Computed values

Calculations on ZnPtLa₂ (space group Amm2) with PBEsol yield a density of states within about 0.2 eV of the Fermi level of 0.965 states/eV per atom, a mean Fermi velocity of 2.626 10⁵ m/s, a shear modulus (Hill average) of 14.75 GPa, a Young's modulus (Hill average) of 40.95 GPa, a Drude plasma energy (mean over directions) of 2.987 eV and a resistivity times mean free path, ρλ (mean over directions) of 18.18 10⁻¹⁶ Ω m².
Calculations on Co₃Ge (space group I4/mmm) with LDA yield a density of states within about 0.2 eV of the Fermi level of 1.436 states/eV per atom, a mean Fermi velocity of 1.634 10⁵ m/s, a spin polarisation near the Fermi level of 12.17 % and a largest spin moment on one atom of 0.772 μB.
With HISS, we obtain for Rh₆Zr₂B (space group Fm3̄m) a density of states within about 0.2 eV of the Fermi level of 0.456 states/eV per atom.
With r²SCAN, we obtain for Mn3Ge (space group I4/mmm) (+1% biaxial strain in the (100) plane) (remark: not the ground state) a density of states within about 0.2 eV of the Fermi level of 0.647 states/eV per atom, a mean Fermi velocity of 3.518 10⁵ m/s, a spin polarisation near the Fermi level of -30.94 %, a largest spin moment on one atom of 3.486 μB, an energy relative to the unstrained cell of 37.44 meV/atom and a mean in-plane stress, positive in tension of -6.026 GPa. Measurements on unstrained Mn3Ge (D0_22, I4/mmm) find an ordered moment of 1.9 μB (for Mn, 298 K, composition Mn3.4Ge, site II).